Simulation summary

- TiTa2V3C3 (P3m1), N substituting for C (site 2 of 3), 8.33% N: r²SCAN unit cell dimension a 2.989 Å, c 14.14 Å, average nearest-neighbor distance at the 6-coordinate dopant site 2.095 Å, per-atom volume change ΔV/V0 -0.263 %
- Sc3Pd2 (P4/mmm): r²SCAN formation energy -0.7 eV/atom
- FeSbSe (No. 14), (0 1 0) face, 6.0 Å slab: r2SCAN+rVV10 electron affinity (EA) 4.7 eV
- germanium diiodide (GeI2) (No. 186), two-dimensional crystal, 1L nanosheet: r2SCAN+rVV10 energy of cleavage 0.2 J/m2
- Cu2CdSiS4 (No. 31), Rh_{Cd}, 1 of 4 replaced: DD-r2SCANH (remark: doubtful) calculated width of the largest electronic gap close to EF 0.909 eV; vs expt.: undoped Cu2CdSiS4 (wurtz-stannite, Pmn21): band gap 2.45 eV (300 K, indirect)
- BeCdZnTe3 (P3m1), (11-20) surface, 4.3 Å film: WC electron affinity (EA) 3.2 eV
- InCuBi (No. 216): GGA-PBEsol (remark: doubtful) near-Fermi-level density of states (DOS, window half-width ≈ 0.4 eV) 0.523 states/eV per atom
- perovskite zinc metagermanate (No. 62), Ga_{Zn}, 1 of 8 replaced: HSE06 (remark: doubtful: it includes the strain energy of another functional's geometry) substitution energy 1.5 eV
- Mg2NiAl3 (No. 194), V_{Al}^0, 36-atom supercell, elemental reference states: r²SCAN formation energy E_f 1.1 eV
- Bf-titanium monoboride, (1 0 0) face, 8.1 Å slab: HSE06 (remark: doubtful: it includes the strain energy of another functional's geometry) specific surface energy 3.5 J/m2
- MgMnAu14 (No. 123), Mg_{Au}^0 (site 2 of 5), 32 atoms/cell: GGA-PBEsol near-Fermi-level density of states (DOS, window half-width ≈ 0.4 eV) 0.351 states/eV per atom, near-EF spin polarization -17.55 %, total magnetic moment per cell 9.014 Bohr magnetons, maximum spin magnetic moment on a single atom 4.195 Bohr magnetons
- LaRuNAs (No. 129), (1 0 0) face, 6.1 Å slab: PET-OMat-S (machine-learned potential) specific surface energy 1.3 J/m2
- Ca2BiS (No. 166), (11-20) face, 8.0 Å slab: HSE06 (remark: doubtful: it includes the strain energy of another functional's geometry) specific surface energy 0.7 J/m2
- Sc4Ni4Ga3Si (No. 10): r²SCAN density ρ 6.115 g cm⁻³, ⟨dNN⟩ 2.578 Å, unit cell dimension a 5.093 Å, lattice constant b 5.055 Å, c 6.875 Å, β angle of the conventional unit cell 90.73 degrees
- ordered Si0.5Sn0.5 (No. 199): r²SCAN cell volume per atom 25 A^3/atom
- ordered Ga0.875Al0.125Se0.625S0.375 (No. 156), Ge_{Ga} (site 4 of 7), 1 of 21 replaced: HSE06+D3(BJ) calculated width of the largest electronic gap close to EF 0.622 eV, calculated E_gap (HOMO-LUMO) 0.231 eV, maximum spin magnetic moment on a single atom 0.173 Bohr magnetons
- 1T-niobium disulfide, Cu_{Nb}, 1 of 9 replaced: r²SCAN (remark: doubtful: it includes the strain energy of another functional's geometry) substitution energy 3.3 eV
- palladium silicide (Pd2Si) (No. 129), (1 0 0) face, 9.3 Å slab: SevenNet-l3i5 (machine-learned potential) specific surface energy 1.0 J/m2
- Ba2GeO2S2 (No. 11), (0 1 0) face, 6.1 Å slab: r²SCAN electron affinity (EA) 1.8 eV
- La4AsTe3 (R-3m), (10-10) surface, 6.4 Å film: SG4 work function 2.8 eV
- BaMnWO6 (No. 149), He_{i}^0, 27 atoms/cell: GGA-PBEsol total magnetic moment per cell 9 Bohr magnetons, maximum spin magnetic moment on a single atom 2.516 Bohr magnetons
- Nb2CuAl3 (No. 194), (10-10) face, 4.4 Å slab: r2SCAN+rVV10 specific surface energy 2.4 J/m2
- Hf2W2C3Si (P63/mmc), Nb substituting for W, 8.33% Nb: HSE06 near-Fermi-level density of states (DOS, window half-width ≈ 0.4 eV) 0.277 states/eV per atom
- ordered Sr0.5Ca2.5Mg2 (No. 123): r²SCAN near-Fermi-level density of states (DOS, window half-width ≈ 0.2 eV) 0.933 states/eV per atom